| crystal | symmetry | system | functional | remark | result |
|---|---|---|---|---|---|
| AlGa<sub>3</sub>N<sub>4</sub> | No. 215 | - | DFT-HSE06 | doubtful: it includes the strain energy of another functional's geometry | enthalpy of mixing ΔH<sub>mix</sub> from the F-43m end members AlN and GaN 0.941 meV per atom |
| BaCa3O4 | Cmmm | - | DFT-HSE06 | - | calculated band gap 4.3 eV |
| K<sub>3</sub>Y<sub>2</sub>LuTe<sub>6</sub> | No. 12 | - | DFT-r2SCAN | - | atomic volume 35 A^3/atom |
| TaSiP | No. 129 | - | DFT-HSE06 | - | electronic density of states near the Fermi level (within about 0.2 eV) 0.171 states/eV per atom; Voigt–Reuss–Hill shear modulus 133.9 GPa; Hill-averaged Young's modulus 326.4 GPa; elastic stiffness c11 350.3 GPa; elastic stiffness c12 110.4 GPa; elastic stiffness c13 89.52 GPa |
| CaCdOTe | No. 186 | - | DD-RSH-CAM | - | calculated minimum direct band gap 1.781 eV |
| InAl<sub>3</sub>P<sub>2</sub>Sb<sub>2</sub> | No. 160 | +1.5% biaxial strain in the (0001) plane | r²SCAN0 | - | calculated band gap 2.0 eV |
| In<sub>4</sub>LaCd | No. 123 | - | OFR2 | - | electronic density of states near the Fermi level (within about 0.2 eV) 0.583 states/eV per atom |
| Mo<sub>2</sub>ReSSe<sub>5</sub> | No. 8 | -2.4% biaxial strain in the (001) plane, other dimensions held | HSE06+D3(BJ) | - | calculated band gap 0.0 eV |
| TiTa2Mo6 | P-31m | - | EAM (force field) | - | Voigt–Reuss–Hill shear modulus 97.65 GPa; Hill-averaged Young's modulus 255.7 GPa; elastic stiffness c11 358.2 GPa; elastic stiffness c12 155.9 GPa; elastic stiffness c13 153.6 GPa; elastic stiffness c33 368.5 GPa |
| RuAu<sub>3</sub> | No. 187 | - | HISS | - | electronic density of states near the Fermi level (within about 0.2 eV) 0.311 states/eV per atom; spin polarisation near the Fermi level -27.27 %; maximum atom-resolved spin moment 2.421 μB |
| InGa3P3Sb | P3m1 | at 3 GPa | PBEsol+D3(BJ) | without LO-TO splitting | top zone-centre optical mode 398 cm^-1 |
| SrO<sub>2</sub> | No. 63 | -1% uniaxial strain along [100] | DFT-r2SCAN | - | longest O–neighbour distance in the first coordination sphere 1.497 Å; strain averaged over the two transverse directions 0.369 % |
| LiInO<sub>2</sub> | No. 122 | - | MACE-MPA-0 (machine-learned potential) | without LO-TO splitting | top zone-centre optical mode 565 cm^-1 |
| Na2TiWN4 | I-4 | - | DFT-PBEsol | - | bulk modulus 71 GPa |
| ZnPbAs<sub>2</sub> | No. 160 | - | r²SCAN+rVV10 | doubtful: it includes the strain energy of another functional's geometry | heat of formation -0.1 eV/atom |
| NbVN | No. 157 | - | DFT-PBEsol | - | electronic density of states near the Fermi level (within about 0.2 eV) 0.454 states/eV per atom; Voigt–Reuss–Hill shear modulus 143.9 GPa; Hill-averaged Young's modulus 368.2 GPa; elastic stiffness c11 462.1 GPa; elastic stiffness c12 176.1 GPa; elastic stiffness c13 191.2 GPa |
| CsInS2 | R-3m | - | DFT-PBEsol | - | Voigt–Reuss–Hill shear modulus 22.00 GPa; Hill-averaged Young's modulus 57.05 GPa; elastic stiffness c11 72.94 GPa; elastic stiffness c12 35.34 GPa; elastic stiffness c13 28.48 GPa |
| NaSnH | P21/m | - | DFT-PBEsol | - | Voigt–Reuss–Hill shear modulus 12.52 GPa; Hill-averaged Young's modulus 31.26 GPa; polycrystalline Poisson's ratio ν (Hill average) 0.249; polycrystalline longitudinal elastic wave velocity v<sub>l</sub> 3.137 km/s; v<sub>t</sub> (polycrystal) 1.814 km/s; Debye temperature Θ<sub>D</sub> from the average sound velocity 218.1 K |
| LiScAuGa | No. 216 | - | DFT-r2SCAN | - | mass per unit volume 8.149 g/cc; mean NN distance 2.763 Å; a-axis length 6.380 Å; average distance from the Ga site to its 8 nearest neighbors 2.763 Å |
| In<sub>2</sub>GaAlSb<sub>4</sub> | No. 121 | - | PET-MAD-S 1.6 (machine-learned potential) | - | atomic volume 32 A^3/atom |
| Ca<sub>2</sub>Os<sub>2</sub>Ge<sub>2</sub>C | No. 12 | - | DFT-HSE06 | - | lowest optical phonon frequency at Γ (imaginary shown as negative) 108.5 cm^-1 |
| Al<sub>2</sub>Te<sub>5</sub> | No. 36 | - | HSE06+D3 | - | a-axis length 4.143 Å; length of lattice vector b 16.06 Å; unit-cell edge length c 13.96 Å; mass per unit volume 4.950 g/cc; mean NN distance 2.655 Å; shortest Te–X distance (X in the first shell) 2.563 Å |
| BaSrMgAs2 | Cmc21 | at 0.5 GPa | DFT-r2SCAN | - | lowest optical phonon frequency at Γ (imaginary shown as negative) 63.96 cm^-1; mean electronic dielectric constant ε<sub>∞</sub> 7.746; long-wavelength index of refraction (isotropic average) 2.783 |
| Cd2SeTe | R3m | -2% uniaxial strain along [0001] | TASK | - | calculated band gap 1.5 eV |